{"formula": "AgAs2O6", "sg": "C2/m", "xc": "r2SCAN meta-GGA", "largest atomic moment [μB]": 0.46, "magnetisation [T]": 0.00, "lead of parallel spins over the best other order [meV per magnetic atom]": -52}
{"formula": "Co3 Cr1 Sb3 Ti2", "sg": "Imm2", "xc": "DFT (PBEsol)", "largest atomic moment [μB]": 2.34, "magnetisation [T]": 0.16, "size of the spin polarisation at Fermi level [%]": 100, "lead of parallel spins over the best other order [meV per magnetic atom]": 15}